Simulation summary

ruthenium aluminide (#221), random substitution of ruthenium by indium, Ru-site fraction 24%, overall site fraction 11.8/100, no phonons, direction-averaged | LDA + Kubo-Greenwood on PBEsol geometries | electrical resistivity in the T → 0 limit: 111 micro-ohm cm | ρ_res/c (c = defect concentration): 9.4 μΩ cm per % of sites
amorphous Ni30Al45C25, melt-quenched, atoms at rest | r2SCAN + Kubo-Greenwood on PBEsol geometries (remark: this method missed its lab check on glasses; some light atoms bonded to each other; not fully relaxed; a learned potential made the glass) | residual (temperature-independent) part of the resistivity: 254 micro-ohm cm
Rh (Fm-3m), randomly placed Zr atoms on Rh sites, 5.8 per 100 lattice sites, atoms at rest, averaged over directions | r2SCAN + Kubo-Greenwood on PBEsol geometries | electrical resistivity in the T → 0 limit: 17.4 micro-ohm cm | ρ_res/c (c = defect concentration): 3.0 μΩ cm per % of sites
Ru30W45N25 as a non-crystalline solid, melt-quench model, fixed atomic positions | LDA + Kubo-Greenwood on PBEsol geometries (remark: the same calculation in r2SCAN missed its lab check on glasses; a learned potential made the glass) | residual (temperature-independent) part of the resistivity: 166 micro-ohm cm